Formula, Symmetry, Case, Functional, Remark, Result
SrSnTi2O6, P4/mmm, -, MACE-MPA-0 (machine-learned potential), -, formation energy -2.8 eV/atom
NbVZn6, P4/mmm, -, PBE, -, formation energy -0.1 eV/atom
MgZnTi2O6, R3, -, PBE+U, -, calculated Eg 3.9 eV
ZrTa2C3, P-3m1, -, revPBE, doubtful: it includes the strain energy of another functional's geometry, formation energy -0.8 eV/atom
HfZrO4, P-4m2, -, PBE, -, formation energy -3.4 eV/atom
VTiO4, Cmmm, -, revPBE, -, magnetic moment 0.2 μB/atom
Ta2NbN3, P-62m, at 4 gigapascals, PBEsol, -, average volume per atom 11 Å³ per atom
Ga3AsP2O12, C2, "+1.6% (100) biaxial strain, out-of-plane dimension fixed", r2SCAN, -, mean distance to the closest neighbouring atom 1.625 angstrom; shortest O–neighbor distance in the first coordination shell 1.534 angstrom; longest O bond length in the first coordination shell 1.836 angstrom